First-principles data

Task: estimate the LAK on r2SCAN geometries result for an In atom (with a share of the trapped electrons; neighbours O at 2.13, 2.25 and 2.27 Å; nearest metal Zn at 3.07 Å; 2.42 Å from the defect) at interstitial H (charge -1; as a hydroxyl; nearest metals In at 2.4 Å, Zn at 2.5 Å, Zn at 2.5 Å, In at 2.6 Å and Zn at 3.4 Å) in amorphous In-Zn oxide (In:Zn = 1:2) (remark: such values missed their lab check, which had only other elements; a learned potential made the glass; it may ionize in a larger cell; metals trap two of the electrons, and in HSE06 such forms are almost never as stable as charge +1).
Answer: quadrupole coupling C_Q of ¹¹⁵In -304 MHz and field-gradient asymmetry η 0.42

Task: estimate the r2SCAN+rVV10 result for an isolated Ga adatom on Ni(111) (remark: this method missed its lab check on barriers).
Answer: hopping diffusion barrier in the easiest direction 0.077 eV

Task: estimate the r2SCAN+rVV10 result for a C atom (bonded to N and 2 C, and to W of the surface; C-N 1.41 Å, C-C 1.42 to 1.45 Å, C-surface W 2.20 Å) of intact adsorbed benzotriazole on bare W(110) (coverage 0.88 per nm²).
Answer: height above the adsorbate-free surface's top heavy atom 2.1 Å

Q: What does rev-vdW-DF2 give for loss of one I atom from adsorbed SiClI2 to the surface, forming SiClI* and I*, on Si-terminated Mo5Si3(110) (remark: not checked against measurements)?
A: The reaction energy (each species adsorbed separately) is -0.96 eV.